Task: estimate the HISS result for a Si dangling bond (backed by two N and one O) with Al in place of the Si near the interface of SiO2 on Si3N4 (0.7 Å into the amorphous Si3N4 from interface 2) (remark: one site in one model; includes a wider rearrangement of the stack; a hybrid's energy for a metal is a doubtful reference; not checked against measurements).
Answer: passivation reaction energy (negative if exothermic) exchanging atoms with fcc Al and Si (Fermi level at mid-gap of amorphous Si3N4) -1.93 eV

Task: estimate the DD-r2SCAN result for an aluminum antisite on the arsenic site (AlAs) in zinc-blende aluminum arsenide (net spin 0 μB at charge +4 and 1 μB at charge +3) (remark: one charge is never the lowest (negative U); such values missed their lab check).
Answer: emission bandwidth at 0 K for electron capture by a center of charge +4 0.21 eV

Task: estimate the DFT-HSE06 result for platinum incorporated on the silicon sublattice (PtSi) in 4H-silicon carbide (space group P6₃mc, hexagonal) (4H polytype, charge 0, spin 1, on the hexagonal site of Si, about Cs symmetry, nucleus: C with 4 Si at 1.88 to 1.89 Å, 4.75 Å from the atom with the most spin, mean of 2 alike) (remark: the ground state is unsure).
Answer: isotropic ¹³C hyperfine coupling constant 6.54 MHz, dipolar ¹³C hyperfine coupling constant T (A∥ = a_iso + 2T) 1.07 MHz, net unpaired spin inside the atomic Voronoi polyhedron 0.019 electrons, integrated s spin density inside the atomic PAW sphere 0.002 electrons and atomic p spin population ρp (PAW sphere) 0.011 electrons

Q: What does DD-PBE0 on HSE06 geometries give for Pt on Ga's site in zinc-blende GaP (space group F-43m) (charge -2, spin 1/2, about Cs symmetry, nucleus: P with 4 Ga at 2.35 to 2.38 Å, 5.87 Å from the atom with the most spin, mean of 4 alike)?
A: The net unpaired spin inside the atomic Voronoi polyhedron is 0.023 electrons.

Q: What does PBEsol on r2SCAN geometries give for beryllium diffusion via vacancies in pentatitanium trisilicide (space group P6₃/mcm, hexagonal) (on Ti's site, paired with a vacancy of Ti) (remark: not checked against measurements; an upper bound; activation energies built on it missed their lab check)?
A: The diffusion barrier along [001] is 2.47 eV, the upper bound on the barrier to 3D long-range migration, Em is 2.79 eV and the peak energy of the highest impurity–vacancy exchange step, measured from the most strongly bound impurity–vacancy pair is 1.28 eV.

Q: What does r2SCAN+rVV10 give for a Cl atom (in Cl4Ta; bonded to Ta; one of 2 alike) of the adsorbed product of the step TaCl5 → TaCl4* + Cl* on pristine Pt(111) (coverage 0.94 per nm²) (remark: the program warned about the relaxation's electronic state; the product may have lower forms)?
A: The d_Cl-Ta is 2.31 Å and the height along the surface normal, measured from the adsorbate-free slab's topmost heavy atom is 3.5 Å.

Q: What does HSE06 (partly with r2SCAN force constants) + T-matrix and Boltzmann transport give for tin incorporated on the arsenic sublattice (SnAs) in zinc-blende indium(III) arsenide (space group F4̄3m, cubic) (charge +1, 2 unpaired electrons, no free-carrier scattering) (remark: the same calculation in r2SCAN missed its lab check on dopants that give free carriers; the defect's scattering is probably a little low; leaves out scattering by the defect's spin or reorientation; rough, as its electronic state depends on the k-points)?
A: The lattice thermal conductivity (LTC) with 1 × 10^17 defects/cm^3 at room temperature is 27.2 W/m·K, the lattice thermal conductivity at room temperature for a defect concentration of 1 × 10¹⁸ cm⁻³ is 26.4 W/m·K, the kL (300 K, defect conc. 1e19 cm⁻³) is 21.9 W/m·K, the phononic thermal conductivity at room temperature with 1 × 10²⁰ defects per cubic centimeter is 12.7 W/m·K and the phonon heat conductivity for 1 × 10²¹ defects per cubic centimeter at room temperature is 5.44 W/m·K.

Task: estimate the PBE0-D3(BJ) result for the gas-phase reaction Ni(PF3)3 → Ni(PF3)2 + PF3 (remark: this method missed its lab check).
Answer: reaction entropy change at 298 K, 1 bar 167 J/(mol K)